Formula & Space group & System & Functional & Remark & Calculated photodiode E$_{g}$ [eV] \\
\hline
rock-salt BaSe & Fm-3m & wavelength: 355, thickness: 2000, diameter: 80, bias: 5, gap: HSE06, bands: semilocal, shift: 0.61 & HSE06, with r2SCAN's spin-orbit correction and a shift set by hand & with an input set by hand & 3.28 \\
CeBaP$_{2}$ & R$\bar{3}$m & wavelength: 850, thickness: 1500, diameter: 20, bias: 2, gap: HSE06, bands: hse06 & HSE06, with r2SCAN's spin-orbit correction & - & 0.97 \\
Cd$_{4}$SeS$_{3}$ & Pmn2$_{1}$ & - & HSE06, with r2SCAN's spin-orbit correction & - & 2.00 \\
Ga$_{2}$CaSi$_{2}$As$_{2}$ & P$\bar{3}$m1 & - & HSE06, with r2SCAN's spin-orbit correction & - & 0.83 \\
Zn$_{2}$MgN$_{2}$ & P$\bar{3}$m1 & wavelength: 470, thickness: 500, diameter: 20, bias: 1.2, gap: HSE06, bands: semilocal & HSE06, without spin-orbit coupling & - & 1.46 \\
As$_{2}$O$_{5}$ & C2/c & wavelength: 213, thickness: 1000, diameter: 30, bias: 2, gap: HSE06, bands: semilocal & HSE06, with r2SCAN's spin-orbit correction & - & 3.94 \\
BiMg$_{2}$BaSb & Pnma & wavelength: 980, thickness: 1000, diameter: 20, bias: 1, gap: HSE06, bands: hse06 & HSE06, with r2SCAN's spin-orbit correction & - & 0.76 \\
AgBS2 & I-42d & wavelength: 355, thickness: 2000, diameter: 80, bias: 5, gap: HSE06, bands: semilocal & HSE06, with r2SCAN's spin-orbit correction & - & 2.99 \\
Sr2LaAlGe2O9 & C2/c & - & HSE06, with r2SCAN's spin-orbit correction & - & 5.22 \\
hexagonal ZnS & - & wavelength: 355, thickness: 2000, diameter: 50, bias: 3, gap: HSE06, bands: semilocal, hole mobility: 280 & HSE06, without spin-orbit coupling & with an input set by hand & 3.53 \\
MgTlAlGeAs4 & I-4 & wavelength: 630, thickness: 600, diameter: 10, bias: 0.5, gap: HSE06, bands: semilocal & HSE06, with r2SCAN's spin-orbit correction & - & 1.03 \\
β-GaS & - & - & HSE06, with r2SCAN's spin-orbit correction & - & 2.40 \\
As$_{2}$TeO$_{8}$ & P2$_{1}$/c & - & HSE06, with r2SCAN's spin-orbit correction & - & 3.42 \\
MgRb$_{2}$H$_{4}$ & I4/mmm & wavelength: 248, thickness: 2000, diameter: 50, bias: 3, gap: HSE06, bands: semilocal, shift: 0.27 & HSE06, with r2SCAN's spin-orbit correction and a shift set by hand & with an input set by hand & 4.55 \\
pyrite-type CdSe$_{2}$ & Pa$\bar{3}$ & wavelength: 630, thickness: 500, diameter: 5, bias: 0, gap: HSE06, bands: semilocal & HSE06, with r2SCAN's spin-orbit correction & - & 1.47 \\
Cs3Rh2Cl9 & P63/mmc & - & HSE06, with r2SCAN's spin-orbit correction & - & 3.03 \\